Simulation summary

HSE06 gives a neutral Sb vacancy (8-fold site) in La4Sb3O4 (C2) (33-atom cell, from the pure elements) (remark: doubtful: it includes the strain energy of another functional's geometry) a formation energy of 0.17 eV. PET-OMat-S (machine-learned potential) predicts that monoclinic Sc2PdPt3Zn3 (Cm) has an average volume per atom of 16.0 A^3/atom. PBEsol predicts that the tetragonal RbKCdO2 (110) surface (I4mm) (11.3 Å slab) has a surface energy of 0.16 J m-2. HSE12s gives an Ag atom occupying a Cu lattice site in orthorhombic Pt5Cu2Ga (Pbam) (site fraction 1/8) a DOS within ~0.4 eV of EF of 0.394 states/eV per atom. HSE06 gives an Al atom occupying a Ge lattice site (next to 2 Ge and 2 Si) in rhombohedral SiGe (R3) (site fraction 1/16) a calculated energy gap between occupied and unoccupied states of 0.000 eV. HSE06 predicts that a neutral Cd-on-Te antisite (next to 4 Cd and 2 Mg) in MgCdTe2 (C2/m) (48-atom cell, from the pure elements) (remark: doubtful: it includes the strain energy of another functional's geometry) has a formation energy of 1.38 eV. r²SCAN-L predicts that a neutral O vacancy (next to 1 Sb and 2 V) in tetragonal SbVO4 (I4_1md) (24-site supercell) has a net spin magnetisation per cell of 8 μB and a largest on-site spin moment of 1.839 μB. r2SCAN predicts that the orthorhombic CaNiIn4 (110) surface (Cmcm) (12.7 Å slab) has a calculated energy band gap of 0.00 eV. PBEsol gives orthorhombic SrCaSe3S (Aem2) (remark: doubtful) an average high-frequency dielectric constant of 7.658 and an orientationally averaged refractive index in the long-wavelength limit of 2.767. PBEsol predicts that the (100) surface of Pt2CuZn (I4/mmm) (9.9 Å film) has a work function Φ of 5.08 eV. HSE06 predicts that a neutral Mg vacancy in MgPd4In3 (I4/mmm) (32-atom cell, from the pure elements) (remark: doubtful: it includes the strain energy of another functional's geometry) has a formation energy of 2.35 eV. PET-MAD-S 1.6 (machine-learned potential) gives tetragonal CaAuBi2 (P4/nmm) an average volume per atom of 27.1 A^3/atom. r2SCAN gives a C atom occupying a N lattice site (next to 3 Hf and 3 Zr) in rhombohedral Hf3Zr5N8 (R-3m) (site fraction 1/16) an a of 6.456 Å, a cell length c of 15.89 Å, a doped-site bond distance d_avg, averaged over the 6 nearest neighbours of 2.266 Å and a relative change in mean atomic volume of 0.497 %. PBEsol predicts that the monoclinic Hf3WC4 (010) surface (C2/m) (6.4 Å slab) has a work function Φ of 3.79 eV. HSE06+D3(BJ) gives an As atom occupying a Se lattice site (site 4 of 4) in trigonal Ga3Se2S (P3m1) (site fraction 1/12) (remark: doubtful: it includes the strain energy of another functional's geometry) a ΔE_sub of 1.96 eV. SevenNet-0 (machine-learned potential) predicts that a neutral Y-on-Sc antisite in Y3Sc2InN6 (P-3m1) (36-atom cell, from the pure elements) has a formation energy of 0.41 eV.